Computed values

TPSS run on ZrTiN2 (space group P-6) finished: mean density of states in a window of roughly ±0.4 eV centred on EF = 0.588 states/eV per atom
r2SCAN+rVV10 run on IrNi7Ta4 (space group C2/m, #12) finished: mean density of states in a window of roughly ±0.4 eV centred on EF = 0.930 states/eV per atom, formation energy referenced to the Cmmm phases of TaIr2 and TaNi2 = -16.71 meV atom⁻¹
r²SCAN run on CaMgAgAu (space group Cm) finished: mean density of states in a window of roughly ±0.4 eV centred on EF = 0.436 states/eV per atom, maximum zone-centre vibrational frequency of the computational cell = 255.2 1/cm, formation energy referenced to the R-3m phases of CaMgAu2 and CaMgAg2 = -14.50 meV atom⁻¹
r²SCAN run on V2S5 (space group C2/c), on the lattice of Ta2S5 finished: mean density of states in a window of roughly ±0.4 eV centred on EF = 0.365 states/eV per atom